DFT results

We ran DFT (r2SCAN) on CdGa2SnN4 (I-42m) and found that its density is 6.65 g/cm³, its energy above competing phases is 131 meV/atom and its cohesive energy is 3.85 eV/atom.

We ran DFT (r2SCAN) on an interstitial hydrogen atom in Hf2Ni6Pt (C2/m) and found that its binding energy of one added H atom is 0.30 eV, its volume that one added H atom takes up is 1.7 Å³ and its change of the cell's net moment with one H atom added is 0.00 μB.

When CsDyW2O8 (P2/c) is calculated with r2SCAN+rVV10 (remark: 4f moments left out), the net moment is 0.00 μB/atom.

We ran r2SCAN+rVV10 on SrPd2Bi2 (P21/m) and found that its energy of formation is -0.63 eV/atom.

We ran G₀W₀@r2SCAN on Cd(C4H4N2)(SCN)2 (P21/m) and found that its calculated band gap by G0W0 is 5.02 eV.

When MnNbCl6 (P-31c) is calculated with DFT (r2SCAN), the volume is 26.8 Å³/atom.

When the (010) surface of CdZn4Se4S (Imm2) is calculated with band alignment in G0W0 (on r2SCAN's bands), the ionisation energy by G0W0 at the most stable face is 6.96 eV and the electron affinity by G0W0 is 4.33 eV.

When hydrogen dissolved at low concentration in Ti3NbC2 (R-3m) is calculated with DFT (r2SCAN), the heat of solution of H on C's site is -0.48 eV, the heat of solution of H on C's site at saturation is 0.48 eV and the change of volume by one atom of H on C's site is -3.5 Å³.

In experiments on Na2Cr2O7 (P-1), the density is 2.52 g/cm³ (286 K) and the cohesive energy is 4730.6 kJ/mol (enthalpy of atomisation at 298.15 K). When Na2Cr2O7 (P-1) is calculated with DFT (r2SCAN), the density is 2.78 g/cm³, the energy above competing phases is -15 meV/atom and the cohesive energy is 4.59 eV/atom.

When the CsMgF3 (100) surface (Pm-3m) is calculated with DFT (r2SCAN), the surface energy is 0.39 J/m2.

When Ni3(O2)4 (R-3) is calculated with DFT (r2SCAN), the magnetisation with spins free to turn is 0.00 T and the lead of the lowest order, collinear or not, over parallel spins is 25 meV per magnetic atom.

We ran hybrid DFT (HSE06) on NaZn2F5 (Cmcm) and found that its calculated band gap is 6.23 eV.